Calculated properties

hybrid DFT (HSE06) predicts that the (001) surface of Lu2ZrO5 in Cmcm (10.7 Å film) has a theoretical minimum vertical band gap of 4.600 eV. HSE06+D3 predicts that a freestanding sheet of monoclinic BiInTe3 in P2_1/m (2-layer-thick film) has a theoretical minimum vertical band gap of 1.107 eV. hybrid DFT (HSE06) gives TlAsS2 in P-1 a theoretical minimum vertical band gap of 1.922 eV. Experiment gives TlAsS2 (lorandite, P21/c) a band gap of 1.8 eV. HSE06@PBE gives monoclinic Pb4STe3 in C2/m a theoretical minimum vertical band gap of 1.051 eV. r2SCAN+D3(BJ) gives the (001) tetragonal SrAgBi surface in P4/nmm (thickness t = 7.5 Å) (remark: doubtful: the gap is so narrow that the bands may be crossed or inverted) a theoretical minimum vertical band gap of 0.038 eV. hybrid DFT (HSE06) gives the (100) tetragonal Tl2ZnF4 surface in I4/mmm (thickness t = 10.3 Å) a theoretical minimum vertical band gap of 4.398 eV. hybrid DFT (HSE06) predicts that the (010) monoclinic BeZnS2 surface in Cm (thickness t = 5.4 Å) has a theoretical minimum vertical band gap of 3.521 eV. r2SCAN+D3(BJ) gives a sheet of HgHI in P1 (2 layers) a theoretical minimum vertical band gap of 2.246 eV.